Simulation summary

With LAK on r2SCAN geometries, we obtain for an O atom (bonded to 1 In and 2 Ga; 3.01 Å from the defect) at interstitial H (charge -1; as a hydroxyl; nearest metals Zn at 2.3 Å, Zn at 2.4 Å, In at 2.4 Å, Zn at 2.5 Å and Ga at 3.3 Å) in amorphous In-Ga-Zn-O (In:Ga:Zn = 2:1:2) (remark: such values missed their lab check; a learned potential made the glass; it may ionize in a larger cell; metals trap two of the electrons, and in HSE06 such forms are almost never as stable as charge +1) a ¹⁷O quadrupole coupling constant (C_Q) of 4.98 MHz.
Calculations on an O atom (bonded to 4 Zn; 2.91 Å from the defect) at an O vacancy (charge 0; the missing O was bonded to 1 In, 1 Ga and 2 Zn; nearest metals Zn at 1.6 Å, Zn at 1.6 Å, In at 2.0 Å, Ga at 2.3 Å and Zn at 3.3 Å) in amorphous In-Ga-Zn-O (In:Ga:Zn = 2:1:3) with DFT-r2SCAN (remark: such values missed their lab check; a learned potential made the glass) yield a ¹⁷O quadrupole coupling constant (C_Q) of -2.20 MHz and a quadrupolar asymmetry parameter ηQ of 0.78.
With HSE06 on r2SCAN geometries, we obtain for an O atom (bonded to 2 In, 1 Ga and 1 Zn; 3.29 Å from the defect) at an O vacancy (charge 0; the missing O was bonded to 1 In, 2 Ga and 1 Zn; nearest metals In at 1.6 Å, Ga at 1.6 Å, Ga at 2.7 Å, Zn at 3.1 Å and Ga at 3.2 Å) in amorphous In-Ga-Zn oxide (In:Ga:Zn = 3:2:1) (remark: such values missed their lab check; a learned potential made the glass; the structure isn't a minimum in HSE06) a ¹⁷O quadrupole coupling constant (C_Q) of 3.84 MHz.
With DFT-r2SCAN, we obtain for an O atom (bonded to 2 In and 1 Ga; 2.71 Å from the defect) at an O vacancy with one H 3.4 Å away (charge -1; as H on metal; the missing O was bonded to 3 In and 1 Ga; the metals nearest to the vacant site are In at 1.5 Å, In at 2.0 Å, Ga at 2.2 Å, In at 3.3 Å and Ga at 3.6 Å) in amorphous In-Ga-O with In:Ga = 1:1 (remark: such values missed their lab check; a learned potential made the glass; metals trap two of the electrons, and in HSE06 such forms are almost never as stable as charge +1) a ¹⁷O quadrupole coupling constant (C_Q) of 3.94 MHz and a quadrupolar asymmetry parameter ηQ of 0.62.
Calculations on an O atom (bonded to 1 Ga and 3 Zn; 2.95 Å from the defect) at an O vacancy holding two H (charge 0; as two H on metals; the missing O was bonded to 2 Ga and 1 Zn; nearest metals Ga at 1.8 Å, Ga at 2.1 Å, Zn at 2.1 Å, Ga at 3.5 Å and Zn at 3.7 Å) in amorphous Ga-Zn oxide (Ga:Zn = 1:1) with LAK on r2SCAN geometries (remark: such values missed their lab check; a learned potential made the glass) yield a ¹⁷O quadrupole coupling constant (C_Q) of 3.09 MHz.
With r2SCAN with semicore states, we obtain for an O atom (bonded to 4 In at 2.11 to 2.24 Å) in amorphous In-Zn-O with In:Zn = 1:3 (quenched sample no. 6, free of defects) (remark: such values missed their lab check; a learned potential made the glass) a ¹⁷O quadrupole coupling constant (C_Q) of 2.21 MHz.
Calculations on an O atom (bonded to 3 In; 3.62 Å from the defect) at interstitial H (charge -1; as a hydroxyl; nearest metals In at 2.6 Å, Ga at 2.7 Å, In at 2.8 Å, Ga at 2.8 Å and In at 2.8 Å) in amorphous In-Ga-Zn oxide (In:Ga:Zn = 2:2:1) with HSE06 on r2SCAN geometries (remark: such values missed their lab check; a learned potential made the glass; metals trap two of the electrons, and in HSE06 such forms are almost never as stable as charge +1; includes a lasting rearrangement of the glass) yield a ¹⁷O quadrupole coupling constant (C_Q) of 5.55 MHz.
Calculations on an O atom (bonded to 3 Ga; 3.16 Å from the defect) at an O vacancy (charge +2; the missing O was bonded to 2 Ga and 1 Zn; nearest metals Ga at 1.6 Å, Ga at 2.4 Å, Zn at 2.8 Å, Ga at 3.4 Å and Ga at 3.6 Å) in amorphous Ga-Zn-O with Ga:Zn = 5:1 with DFT-r2SCAN (remark: such values missed their lab check; a learned potential made the glass) yield a ¹⁷O quadrupole coupling constant (C_Q) of 5.70 MHz and a quadrupolar asymmetry parameter ηQ of 0.32.
With HSE06 on r2SCAN geometries, we obtain for an O atom (bonded to 3 Ga; 3.73 Å from the defect) at an O vacancy holding one H (charge -1; as H on metal; the missing O was bonded to 3 Ga; nearest metals Ga at 1.7 Å, Ga at 1.9 Å, Ga at 2.1 Å, Ga at 3.1 Å and Ga at 3.3 Å) in amorphous Ga2O3 (remark: such values missed their lab check; a learned potential made the glass; metals trap two of the electrons; includes a lasting rearrangement of the glass) a ¹⁷O quadrupole coupling constant (C_Q) of 5.17 MHz.
With DFT-r2SCAN, we obtain for an O atom (neighbours Ga at 1.81 Å (which has 4 O), Ga at 1.84 Å (5 O), Zn at 2.06 Å (4 O); 3.53 Å from the defect) at an O vacancy (charge 0; the missing O was bonded to 2 Ga and 1 Zn; nearest metals Ga at 1.4 Å, Ga at 1.6 Å, Zn at 2.4 Å, Ga at 3.1 Å and Ga at 3.3 Å) in amorphous Ga-Zn-O with Ga:Zn = 2:1 (remark: such values missed their lab check; a learned potential made the glass) a ¹⁷O quadrupole coupling constant (C_Q) of -4.67 MHz and a quadrupolar asymmetry parameter ηQ of 0.81.
With LAK on r2SCAN geometries, we obtain for an O atom (bonded to 1 Ga and 2 Zn; 3.58 Å from the defect) at an O vacancy (charge 0; the missing O was bonded to 4 Zn; nearest metals Zn at 1.5 Å, Zn at 1.6 Å, Zn at 1.9 Å, Zn at 2.2 Å and Zn at 3.1 Å) in amorphous Ga-Zn-O with Ga:Zn = 1:2 (remark: such values missed their lab check; a learned potential made the glass) a ¹⁷O quadrupole coupling constant (C_Q) of 4.72 MHz.
With DFT-r2SCAN, we obtain for an O atom (bonded to 4 In; 3.12 Å from the defect) at an O vacancy holding two H (charge 0; as two H on metals; the missing O was bonded to 4 In; nearest metals In at 2.1 Å, In at 2.2 Å, In at 2.4 Å, In at 2.9 Å and In at 3.9 Å) in amorphous In2O3 (remark: such values missed their lab check; a learned potential made the glass) a ¹⁷O quadrupole coupling constant (C_Q) of 3.74 MHz and a quadrupolar asymmetry parameter ηQ of 0.65.
Calculations on an O atom (bonded to 3 In; 1.97 Å from the defect) at interstitial H (charge +1; as a hydroxyl; nearest metals In at 2.5 Å, In at 2.7 Å, In at 2.9 Å, In at 3.2 Å and In at 3.3 Å) in amorphous In-Ga oxide (In:Ga = 3:1) with LAK on r2SCAN geometries (remark: such values missed their lab check; a learned potential made the glass) yield a ¹⁷O quadrupole coupling constant (C_Q) of 4.35 MHz.
With LAK on r2SCAN geometries, we obtain for an O atom (bonded to 1 Ga and 3 Zn; 3.40 Å from the defect) at an O vacancy holding one H (charge -1; as H on metal; the missing O was bonded to 3 In and 1 Zn; nearest metals In at 2.1 Å, In at 2.1 Å, In at 2.4 Å, Zn at 2.4 Å and Zn at 3.0 Å) in amorphous InGaZnO4 (remark: such values missed their lab check; a learned potential made the glass; it may ionize in a larger cell; metals trap two of the electrons, and in HSE06 such forms are almost never as stable as charge +1) a ¹⁷O quadrupole coupling constant (C_Q) of -2.00 MHz.
With LAK on r2SCAN geometries, we obtain for an O atom (bonded to 1 In and 2 Ga at 1.85 to 2.16 Å) in amorphous In-Ga-O with In:Ga = 1:5 (quenched sample no. 6, free of defects) (remark: such values missed their lab check; a learned potential made the glass) a ¹⁷O quadrupole coupling constant (C_Q) of 5.11 MHz.
With HSE06 on r2SCAN geometries, we obtain for an O atom (bonded to 1 In and 3 Zn; 2.95 Å from the defect) at an O vacancy holding one H (charge -1; as H on metal; the missing O was bonded to 1 Ga and 2 Zn; nearest metals Ga at 1.6 Å, Zn at 1.7 Å, Zn at 2.3 Å, Zn at 3.1 Å and Zn at 3.2 Å) in amorphous In-Ga-Zn-O (In:Ga:Zn = 1:1:4) (remark: such values missed their lab check; a learned potential made the glass; metals trap two of the electrons, and in HSE06 such forms are almost never as stable as charge +1; the sign means little, as η is near 1) a ¹⁷O quadrupole coupling constant (C_Q) of -2.30 MHz.
With LAK on r2SCAN geometries, we obtain for an O atom (bonded to 4 In; 2.77 Å from the defect) at an O vacancy holding two H (charge 0; as two H on metals; the missing O was bonded to 2 In and 1 Ga; nearest metals In at 1.8 Å, In at 2.1 Å, Ga at 2.9 Å, In at 3.2 Å and In at 3.5 Å) in amorphous In-Ga-Zn-O (In:Ga:Zn = 10:1:1) (remark: such values missed their lab check; a learned potential made the glass) a ¹⁷O quadrupole coupling constant (C_Q) of -2.36 MHz.
Calculations on an O atom (bonded to 1 In and 2 Ga; 3.76 Å from the defect) at an O vacancy (charge +2; the missing O was bonded to 1 In and 2 Ga; nearest metals In at 1.8 Å, Ga at 2.2 Å, Ga at 2.5 Å, In at 3.2 Å and Ga at 3.5 Å) in amorphous In-Ga-Zn oxide (In:Ga:Zn = 1:4:1) with DFT-r2SCAN (remark: such values missed their lab check; a learned potential made the glass; includes a lasting rearrangement of the glass) yield a ¹⁷O quadrupole coupling constant (C_Q) of 6.12 MHz and a quadrupolar asymmetry parameter ηQ of 0.10.
With LAK on r2SCAN geometries, we obtain for an O atom (bonded to 1 In and 2 Ga; 2.85 Å from the defect) at interstitial H (charge -1; as H on metal; nearest metals In at 1.8 Å, In at 2.0 Å, In at 2.1 Å, Ga at 3.2 Å and In at 3.5 Å) in amorphous In-Ga oxide (In:Ga = 2:1) (remark: such values missed their lab check; a learned potential made the glass; usually not the lowest form at this charge) a ¹⁷O quadrupole coupling constant (C_Q) of 4.36 MHz.
With HSE06 on r2SCAN geometries, we obtain for an O atom (bonded to 3 In and 1 Ga; 2.78 Å from the defect) at an O vacancy holding two H (charge 0; as two H on metals; the missing O was bonded to 2 In, 1 Ga and 1 Zn; nearest metals In at 2.0 Å, In at 2.2 Å, Ga at 2.3 Å, Zn at 2.8 Å and Ga at 3.3 Å) in amorphous In-Ga-Zn-O (In:Ga:Zn = 3:1:2) (remark: such values missed their lab check; a learned potential made the glass; includes a lasting rearrangement of the glass) a ¹⁷O quadrupole coupling constant (C_Q) of -2.92 MHz.
With r2SCAN with semicore states, we obtain for an O atom (bonded to 2 In, 1 Ga and 1 Zn at 1.89 to 2.32 Å) in amorphous In-Ga-Zn-O (In:Ga:Zn = 2:3:1) (quenched sample no. 7, free of defects) (remark: such values missed their lab check; a learned potential made the glass) a ¹⁷O quadrupole coupling constant (C_Q) of 3.42 MHz.
Calculations on an O atom (bonded to 1 In and 2 Ga; 2.92 Å from the defect) at interstitial H (charge -1; as a hydroxyl; nearest metals In at 2.4 Å, Ga at 2.5 Å, In at 2.5 Å, In at 2.6 Å and Zn at 2.7 Å) in amorphous In-Ga-Zn-O (In:Ga:Zn = 4:1:1) with LAK on r2SCAN geometries (remark: such values missed their lab check; a learned potential made the glass; it may ionize in a larger cell; metals trap two of the electrons, and in HSE06 such forms are almost never as stable as charge +1; includes a lasting rearrangement of the glass) yield a ¹⁷O quadrupole coupling constant (C_Q) of 4.31 MHz.
Calculations on an O atom (bonded to 4 Zn; 3.61 Å from the defect) at interstitial H (charge -1; as H on metal; nearest metals Zn at 1.7 Å, Zn at 2.0 Å, In at 2.0 Å, In at 2.8 Å and Zn at 3.3 Å) in amorphous In-Zn-O with In:Zn = 1:2 with DFT-r2SCAN (remark: such values missed their lab check; a learned potential made the glass; it may ionize in a larger cell; usually not the lowest form at this charge) yield a ¹⁷O quadrupole coupling constant (C_Q) of 2.89 MHz and a quadrupolar asymmetry parameter ηQ of 0.86.
Calculations on an O atom (bonded to 1 In, 1 Ga and 1 Zn; 2.81 Å from the defect) at an O vacancy (charge 0; the missing O was bonded to 2 In and 2 Zn; nearest metals Zn at 1.4 Å, In at 1.8 Å, Zn at 2.3 Å, In at 3.1 Å and Zn at 3.2 Å) in amorphous In-Ga-Zn oxide (In:Ga:Zn = 1:3:2) with HSE06 on r2SCAN geometries (remark: such values missed their lab check; a learned potential made the glass; the sign means little, as η is near 1) yield a ¹⁷O quadrupole coupling constant (C_Q) of 4.99 MHz.